Calculations on the etch step (*O)2(*S)SiF + HF(g) + HF(g) → (*O)(*S)SiF2 + *OH + HF(g) (HF breaking the Si-O back bond, with a second HF as the proton's relay; S in place of one of the site's O neighbours) on hydroxylated α-cristobalite SiO₂(101) with 4.9 single silanols per nm² (surface area of 1.63 nm² per cell) with HSE06-D3(BJ)//r²SCAN+rVV10 (remark: not checked against measurements; a better way to the gas may need less) yield an E_des(product) of 0.60 eV.